Computed values

Within rev-vdW-DF2, the band of the Si-O stretch of OH bonded to Si (mixed with the bend of OH bonded to Si; motion of the slab's own bonds; 8 modes per cell) at the reacting site before the step O-H* + MoCl5 → O-MoCl4* + HCl on α-cristobalite SiO2(101) with 4.9 single silanols per nm² (1.6 nm² cell) (remark: such values missed their lab check in r2SCAN+rVV10) is found to have an intensity-weighted ⟨ν̃_harm⟩ of 898 cm⁻¹.